First-principles data

When LaNiZn (space group P6̄2m, #189) (r2SCAN-optimized geometry) is calculated with r2SCAN+SOC, the average carrier speed at the Fermi level is 3.90 ×10⁵ m/s.
When ZrRhSn (space group P6̄2m, #189) (r2SCAN-optimized geometry) is calculated with PBEsol, the average carrier speed at the Fermi level is 4.62 ×10⁵ m/s.